First-principles data

At the rev-vdW-DF2 level, solid Cu(C7H11N2)(C5H12Si) (C7H11N2 has SMILES CC([NH-])=CC1=NCCC1, C5H12Si has SMILES C=C[Si](C)(C)C) (molecular solid crystallizing in P21/c, primitive cell containing 4 formula units) (remark: this method missed its lab check on differences between like compounds; probably too high, as the crystal has no thermal expansion or disorder) shows an entropy of sublimation at 298 K and 1 bar of 240 J/(mol K). At the r2SCAN ΔSCF level, an O atom (neighbours Ga at 1.83 Å (which has 4 O), Zn at 2.05 Å (5 O), Zn at 2.20 Å (5 O), In at 2.27 Å (6 O); 3.55 Å from the defect) at an O vacancy (charge +2; the missing O was bonded to 1 In, 2 Ga and 1 Zn; nearest metals In at 2.4 Å, Ga at 2.5 Å, Zn at 2.5 Å, Ga at 2.7 Å and Ga at 3.3 Å) in low-density a-InGaZnO$_{4}$ (ρ = 5.53 g/cm³) (remark: not checked against measurements; a learned potential made the glass; without the cell's charged background, about 0.2 eV higher per unit of positive charge) shows an O 1s binding energy relative to the average for oxygen in the defect-free film of 0.09 eV. At the transition-state theory on ωB97M-V//r2SCAN+rVV10 level, the reaction N-H* + Ru(tmm)(CO)3 → N-Ru(CO)3(tmm·H)* (Ru(tmm)(CO)3 = tricarbonyl(trimethylenemethane)ruthenium) at a full inhibitor layer of butanoic acid (bound by nPrCOOH + NH2* → C4H7O2* + NH3; 4.3 per nm²), less one molecule per cell, on amorphous Si3N4 with 4.3 NH2 and 4.3 NH per nm² (1.16 nm² cell, gas at 10 Pa) (remark: not checked against measurements; its edge-sharing tetrahedra may be unusually reactive; no saddle was found; one patch of a glass that a learned potential made; the product can fall back, so it assumes a further step that takes 1 s; the products lie above the transition state; the slab has a lower form; with estimated vibrations) shows a log10 of the net rate per site in s⁻¹ at 150 °C, for this reaction in the absence of competing ones of -26.6, a log10 of the net rate per site in s⁻¹ at 250 °C, for this reaction in the absence of competing ones of -24.1 and a log10 of the net rate per site in s⁻¹ at 350 °C, for this reaction in the absence of competing ones of -22.4. At the RPBE//rev-vdW-DF2 level, Ti(N(CH3)2)2Cp adsorbed on Al-terminated Al3Ti(110) (remark: the same calculation in rev-vdW-DF2 missed its lab check) shows a ΔE$_{f}$ [Ti(s), CH$_{4}$(g), NH$_{3}$(g), H$_{2}$(g) reference] of 9.55 eV. At the LDA level, wurtzite GaN with Li on 12.5% of the cation sites and Nb on 12.5% of the cation sites (stress-free, one quasi-random Ga36Li6Nb6N48 cell, uniform polarization reversal through the layered hexagonal structure) (remark: the same calculation in r2SCAN+rVV10 missed its lab check; real films switch at far lower fields) shows an intrinsic E$_{c}$ from the steepest slope of the path (forward) of 20.2 MV/cm and a backward intrinsic coercive field (maximum-slope estimate from the switching path) of 19.0 MV/cm. At the LAK on r2SCAN geometries level, an O atom (bonded to 2 In and 1 Zn; to 3 In and 1 Zn without the defect; 3.38 Å from the defect) at an O vacancy (charge 0; the missing O was bonded to 4 In; nearest metals In at 2.0 Å, In at 2.1 Å, In at 2.3 Å, In at 2.4 Å and In at 3.5 Å) in amorphous In-Zn oxide (In:Zn = 5:1) (remark: such values missed their lab check; a learned potential made the glass; it may ionize in a larger cell) shows a C_Q(¹⁷O) of 3.66 MHz. At the LDA level, perovskite-phase SrTiO$_{3}$ with 1 nitrogen and 1 fluorine co-substituted for oxygen in every 8 formula units (lowest-energy configuration found, zero stress, space group P1, pseudocubic axes with a ≤ b ≤ c) (remark: the same calculation in PBEsol on the r2SCAN+rVV10 structure missed its lab check; its symmetry isn't settled) shows a clamped-ion permittivity ε$_{∞}$,a of 6.22, an electronic dielectric constant ε$_{∞}$ along b of 6.22 and a high-frequency relative permittivity parallel to the c axis of 6.19. At the transition-state theory on optB88-vdW//r2SCAN+rVV10 level, tetrakis(dimethylamido)zirconium adsorbed on a full inhibitor layer of acetylacetone (enol) (bound by Hacac → C5H7O2* + ½ H2; 2.7 per nm²) on W (110), bare (A = 1.48 nm², P = 10 Pa) (remark: not checked against measurements; with estimated vibrations) shows a common logarithm of the fraction of sites occupied by the intact molecule at equilibrium at 250 °C, disregarding reactions of -6.8. At the LAK on r2SCAN geometries level, a Ga atom (bonded to 5 O; to 4 O without the defect; 2.53 Å from the defect) at an O vacancy holding one H (charge -1; as H on metal; the missing O was bonded to 3 In; nearest metals In at 2.1 Å, In at 2.1 Å, In at 2.2 Å, Ga at 3.3 Å and In at 3.3 Å) in amorphous In-Ga-Zn-O (In:Ga:Zn = 2:1:2) (remark: such values missed their lab check; a learned potential made the glass; metals trap two of the electrons, and in HSE06 such forms are almost never as stable as charge +1) shows a C_Q(⁷¹Ga) of 15.9 MHz. At the a collision-limit estimate on PBE0-D3(BJ) level, the gas-phase reaction Ti(OMe)3(OiPr) → Ti(OMe)2(OiPr) + OMe (remark: not checked against measurements) shows a log10(k∞,max/s⁻¹) at 200 °C of -21.0, a log10(k∞,max/s⁻¹) at 300 °C of -13.8 and a log10(k∞,max/s⁻¹) at 400 °C of -8.7. At the harmonic transition-state theory on optB88-vdW//rev-vdW-DF2 level, the reaction MoH2Cp2* → MoH2(Cp)* + (Cp)* on Mo(110) precovered with 11.4 H per nm² (1.75 nm² of surface per periodic cell) (remark: the same calculation in rev-vdW-DF2 missed its lab check on clean surfaces' barriers; may be too fast, as any rise to the separated fragments isn't counted) shows a log10 of the reactive uptake coefficient at 300 °C, excluding site blocking by the layer of 0.0. According to r2SCAN, an ordered alloy with Ti on 1 of 16 Si sites in Si [Fd-3m] (neutral Si15Ti cell of symmetry F-43m, in shear on (111) along [11-2], other stresses relaxed) (remark: the structure may change to another form before the highest stress; on a k-mesh that may miss the band edges) has a computed E$_{LUMO}$ − E$_{HOMO}$ (shear strain = 21%, zero if carrier-doped by the guest) of 0.00 eV, a computed E$_{LUMO}$ − E$_{HOMO}$ (shear strain = 21.4%, zero if carrier-doped by the guest) of 0.00 eV, a computed E$_{LUMO}$ − E$_{HOMO}$ (shear strain = 21.8%, zero if carrier-doped by the guest) of 0.00 eV, a computed E$_{LUMO}$ − E$_{HOMO}$ (shear strain = 22.5%, zero if carrier-doped by the guest) of 0.00 eV, a computed E$_{LUMO}$ − E$_{HOMO}$ (shear strain = 23.5%, zero if carrier-doped by the guest) of 0.00 eV and a computed E$_{LUMO}$ − E$_{HOMO}$ (shear strain = 24.5%, zero if carrier-doped by the guest) of 0.00 eV. At the optB88-vdW//r2SCAN+rVV10 level, the reaction HfCp2Cl2 → Hf(C5H5)2Cl* + Cl* (HfCp2Cl2 = dichlorobis(cyclopentadienyl)hafnium) at a full inhibitor layer of bis(dimethylamino)dimethylsilane (bound by SiMe2(NMe2)2 → SiC6H17N2* + ½ H2; 1.9 per nm²), less one molecule per cell, on bare Ru(0001) (1.57 nm² cell) (remark: not checked against measurements; from a constrained structure, not a true saddle) shows a saddle-point energy relative to the isolated reactants of -0.30 eV, a reaction barrier from the adsorbed state of 1.02 eV and a shift of the transition-state energy by the inhibitor, inhibited less uninhibited surface, each at its best site of 1.23 eV. According to RPBE//r2SCAN+rVV10, the etch step *TiI2 + *I → TiI3(g) (the Ti is an adatom, and takes I from the terrace) on Ti(0001) with 0.8 I/nm² on the terrace (simulation cell with a 1.19 nm² cross-section parallel to the surface) (remark: not checked against measurements; a higher saddle may lie on the way; its electronic state is in doubt; r2SCAN+rVV10's magnetism here may be an artefact) has a kinetic barrier of 0.13 eV. At the PBEsol level, a single Hf adatom on the Si-terminated (021) surface of C49-HfSi$_{2}$ (topmost atoms moved to the most favorable positions found, as-cut periodicity retained) (remark: not checked against measurements; may include the magnetism of the slab's underside; uses lower magnetic states in which it wasn't relaxed) shows an effective formation energy at 300 °C relative to the stoichiometric bulk crystal of 2.26 eV. At the RPBE//r2SCAN+rVV10 level, the etch step (*O)Si(CH3)3 + HCl(g) + H2O(g) → (*O)SiCl(CH3)2 + CH4(g) + H2O(g) (HCl replacing CH3, with H2O as the proton's relay) on trimethylsilylated α-cristobalite SiO$_{2}$(101) with 2.4 OSiMe3 and 2.4 OH per nm² (simulation cell with a 1.63 nm² cross-section parallel to the surface) (remark: not checked against measurements) shows an E$_{ads}$ of both molecules together before reaction (negative if bound) of -0.52 eV, a net reaction energy including product desorption, relative to the separated reactants of -1.21 eV, an energy of the adsorbed products relative to the separated reactants, before desorption of -0.86 eV and an E$_{des}$,total (both gaseous products) of -0.34 eV. According to r2SCAN, an O atom (bonded to 2 Ga and 1 Zn; 2.84 Å from the defect) at interstitial H (charge -1; as a hydroxyl; nearest metals Zn at 2.5 Å, In at 2.5 Å, Zn at 2.6 Å, Zn at 2.6 Å and In at 2.7 Å) in amorphous In-Ga-Zn oxide (In:Ga:Zn = 1:1:4) (remark: not checked against measurements; a learned potential made the glass; it may ionize in a larger cell; metals trap two of the electrons, and in HSE06 such forms are almost never as stable as charge +1; includes a lasting rearrangement of the glass; without the cell's charged background, about 0.2 eV higher per unit of positive charge; with the core hole its sign may differ) has an O 1s XPS binding energy shift (initial-state approximation) referenced to the mean of all O sites in the defect-free film of -0.02 eV and a change in the atom's initial-state O 1s binding energy on introducing the defect of -0.02 eV. At the r2SCAN+rVV10 level, an unsupported 6-cation-layer HfO$_{2}$ (101) slab cleaved from the tetragonal P42/nmc phase (indexed on a 3.6 × 3.6 × 5.2 Å cell, bare, doped with 1 Zr for Hf per 45 Å² cell, dopants in the second cation layer) (remark: not checked against measurements; the doped film is only metastable; the k-mesh can miss a band edge) shows an ionisation energy I for the face near the dopant sites of 7.16 eV, an ionisation energy of the far face of 7.15 eV, an E$_{vac}$ − E$_{CBM}$ at the surface near the dopants of 2.56 eV, a depth of the conduction band minimum below the vacuum level of the far face of 2.56 eV and a computed E$_{g}$ (counting any surface states) of 4.60 eV. At the HSE06 on r2SCAN+rVV10 geometries level, the antipolar Pbca phase of HfO$_{2}$ with Ga and Nb substituted on 12.5% and 12.5% of the cation sites, respectively (relaxed lattice parameters and positions (zero stress), one Hf$_{24}$Ga$_{4}$Nb$_{4}$O$_{64}$ SQS, no configurational averaging) (remark: not checked against measurements) shows a computed E$_{g}$ (counting any defect levels) of 4.52 eV. At the PBE0-D3(BJ)/SMD//B3LYP-D4 level, the Si-Ge bond-breaking step in wet etching of SiGe (modeled by the SiH$_{2}$F-GeH$_{3}$ cluster) by liquid water (microsolvated by 3 additional waters, in pure water, associative channel) (remark: this method missed its lab check) shows a Gibbs free energy of association of the separated reactants into the reactant complex at 25 °C of 21.2 kJ mol⁻¹, a Gibbs energy change from the separated reactants to the first intermediate (adduct) at 25 °C of 61.1 kJ mol⁻¹, a Gibbs energy of the Si–Ge cleavage transition state (TS2) at 25 °C measured from the reactants at infinite separation of 70.5 kJ mol⁻¹, a ΔG of the second intermediate vs. separated reactants (bond broken, new group bound to the center, 25 °C) of 54.9 kJ mol⁻¹, a G(TS3, 2 H transfers) − ΣG(isolated reactants) at 25 °C of 52.1 kJ mol⁻¹ and a G(product complex) − G(separated reactants) at 25 °C of -65.8 kJ mol⁻¹. At the LAK on r2SCAN geometries level, a Zn atom (bonded to 4 O; to 5 O without the defect; 3.80 Å from the defect) at an O vacancy (charge +2; the missing O was bonded to 2 Ga and 2 Zn; nearest metals Zn at 1.6 Å, Zn at 2.1 Å, Ga at 2.4 Å, Ga at 2.9 Å and Zn at 3.1 Å) in amorphous GaZnO_x (Ga/Zn = 1/2) (remark: such values missed their lab check; a learned potential made the glass; includes a lasting rearrangement of the glass) shows a nuclear quadrupole coupling constant C_Q of ⁶⁷Zn of -23.5 MHz. According to ωB97M-V/SMD//B3LYP-D4, the second transition state in the aqueous cleavage of the Si-O bond of Si(CH3)2(OH)-OSiH3 (a cluster model of a low-k organosilicate) by HF2⁻ (3 further explicit waters, etchant at 1 mol/L, associative path; at this point: Si-O breaks and H transfer) has a Wiberg bond index of the Si–O bond to the leaving group of 0.30, a partial charge on the central Si from IAO population analysis of 1.71 e and a leaving-oxygen IAO charge of -0.94 e. According to r2SCAN+rVV10, the reaction HF(g) → HF(surface, split or whole) on initially bare wurtzite ZnO(10-10), after adsorbing 3.0 HF per nm² (1.34 nm² cell) (remark: not checked against measurements) has a mean reaction energy between zero coverage and this coverage of -1.73 eV and a mean ΔE$_{rxn}$ from 1.5 nm⁻² up to this coverage of -1.70 eV. According to HSE06, interstitial H near the interface of HfO2/SiO2 on Si(110) (1.7 Å into the amorphous HfO2 from interface 3, the second interface of SiO2 with HfO2, bonded to 1 O at charge +1, bonded to 2 Hf at charge -1) (remark: one site in one model; one charge is only metastable; this method missed its lab check) has an E(+1/0) − E$_{V}$, with E$_{V}$ of Si of 3.58 eV, an E$_{c}$ − E(+1/0), Si of -2.46 eV, a thermodynamic transition level ε(+1/0) relative to the valence band maximum of amorphous HfO$_{2}$ of 6.22 eV, a separation between the amorphous HfO$_{2}$ conduction-band edge and the +1/0 trap level, E$_{C}$ − E$_{t}$ of -0.67 eV, a thermodynamic transition level ε(+1/0) relative to the valence band maximum of amorphous SiO$_{2}$ of 6.83 eV and a separation between the amorphous SiO$_{2}$ conduction-band edge and the +1/0 trap level, E$_{C}$ − E$_{t}$ of 0.65 eV.